Within r²SCAN+rVV10, InMe3 adsorbed on Pt(111), with a quarter layer of O in fcc hollows (2×2) (molecular adsorbate, areal density 0.94 nm⁻²) (remark: at best metastable, as a reacted form is lower in r2SCAN+rVV10) is found to have a shortest adsorbate–surface In–Pt distance of 3.17 Å and a maximum change in In–C bond length upon adsorption of 0.029 Å.